Calculated properties

Crystal	Method	P-type doping limit above the valence-band top [eV]	N-type doping limit below the conduction-band bottom [eV]
alpha-GeS	the study of doping limits (r2SCAN+rVV10, against HSE06's band edges)	-0.28	0.64